HSE06 predicts that Pb2SnO4 in Pbam has a calculated least direct gap of 3.29 eV.
HSE06 gives Cu2ZnSiTeSe3 in P1 a calculated least direct gap of 1.76 eV and a calculated band gap with spin-orbit coupling of 1.64 eV.
r2SCAN predicts that NiCrO4 in Cmcm has a bulk modulus of 88 GPa.
harmonic phonons (r2SCAN, with PBEsol+U's Born charges) gives Ba2NbF8 in Pnma a lowest optical phonon at Γ (negative if imaginary) by r2SCAN of 48 cm⁻¹, a highest phonon at Γ without the LO shift by r2SCAN of 568 cm⁻¹, a lowest phonon among the waves that double the cell (negative if imaginary) by r2SCAN of 32 cm⁻¹, a most imaginary phonon (negative, or 0 if there is none) by r2SCAN of 0 cm⁻¹, a top of the phonon spectrum by r2SCAN of 578 cm⁻¹ and a mean phonon frequency by r2SCAN of 253 cm⁻¹.